Simulation summary

We ran r2SCAN on HSE06 geometries on Zn<sub>Al</sub>-Ge<sub>Al</sub> in wurtzite aluminum nitride (P6<sub>3</sub>mc) (-1 charge state, S = 1/2, symmetry close to C1) (remark: this charge is never the stable one) and found that its sum of Al atomic spin populations is 0.17 electrons, its sum of Ge atomic spin populations is 0.27 electrons, its sum of N atomic spin populations is 0.56 electrons and its sum of Zn atomic spin populations is 0.00 electrons. When Cu<sub>i</sub>-N<sub>O</sub> in α-alumina (R-3c) (+3 charge state, S = 3/2, symmetry close to C1) is calculated with PBEsol on HSE06 geometries, the sum of Al atomic spin populations is 0.05 electrons, the sum of Cu atomic spin populations is 0.84 electrons, the sum of N atomic spin populations is 0.93 electrons and the sum of O atomic spin populations is 1.18 electrons. We ran DD-PBE0 on HSE06 geometries on Al on Si's site in ZrSiO4 (I41/amd) (charge +1, spin 1, about C2 symmetry) (remark: a lower, rearranged state exists) and found that its sum of Al atomic spin populations is -0.01 electrons, its sum of O atomic spin populations is 2.05 electrons, its sum of Si atomic spin populations is -0.01 electrons and its sum of Zr atomic spin populations is -0.04 electrons. We ran DFT-HSE06 on Al on Hf's site next to interstitial H in HfO2 (Pca21) (charge -1, spin 1/2, about C1 symmetry) (remark: this charge is never the stable one; the electron may be partly the host's own) and found that its sum of Al atomic spin populations is 0.00 electrons, its sum of H atomic spin populations is 0.01 electrons, its sum of Hf atomic spin populations is 0.63 electrons and its sum of O atomic spin populations is 0.36 electrons.